Simulation summary

r2SCAN+D3(BJ)-ATM predicts that the (010) surface of SrCuInSe3 (space group P21/m) (6.1 Å film) has a specific surface energy of 0.71 J m⁻².

r2SCAN+rVV10+SOC gives a (001)-oriented surface of orthorhombic CoHfSi (space group Pnma, no. 62) (slab thickness = 10.5 Å) (remark: doubtful: it includes the strain energy of another functional's geometry) a specific surface energy of 3.15 J m⁻².

LDA gives a (11-20)-oriented surface of trigonal Ni2Pt2CoSi4 (space group P3m1, no. 156) (slab thickness = 3.9 Å) (remark: doubtful: it includes the strain energy of another functional's geometry) a specific surface energy of 1.81 J m⁻².

HSE12 predicts that a (100)-oriented surface of tetragonal Au2RhSc (space group I4/mmm, no. 139) (slab thickness = 9.7 Å) (remark: doubtful: it includes the strain energy of another functional's geometry) has a specific surface energy of 1.76 J m⁻².

HISS predicts that a (110)-oriented surface of tetragonal InFeHf2 (space group P4/mmm, no. 123) (slab thickness = 8.6 Å) (remark: doubtful: it includes the strain energy of another functional's geometry) has a specific surface energy of 1.83 J m⁻².

HSE06 predicts that a (110)-oriented surface of monoclinic SnSr2S3 (space group C2/c, no. 15) (slab thickness = 10.8 Å) (remark: doubtful: it includes the strain energy of another functional's geometry) has a specific surface energy of 0.55 J m⁻².

PBEsol gives a (100)-oriented surface of monoclinic NiTi2P (space group P21/m, no. 11) (slab thickness = 9.1 Å) a specific surface energy of 2.46 J m⁻².

PET-OMAD-S (machine-learned potential) predicts that a (11-20)-oriented surface of hexagonal ZnAuHf4C2 (space group P-6m2, no. 187) (slab thickness = 8.1 Å) has a specific surface energy of 2.07 J m⁻².